First-principles data

Compound  Space group  Theory  Result
Na$_{4}$U$_{3}$RuN$_{8}$  R$\bar{3}$m, no. 166  r²SCAN  conduction-band effective mass parallel to the ab plane 1.8 m_e; m$_{e}$*[001] 6.7 m_e
CuIrF$_{6}$  P$\bar{1}$, no. 2  r²SCAN  conduction-band effective mass 17° off the ac-plane normal 1.9 m_e; electron effective mass m$_{e}$* at 40° from the (001) normal 14 m_e; electron m* at 43° relative to the a axis 37 m_e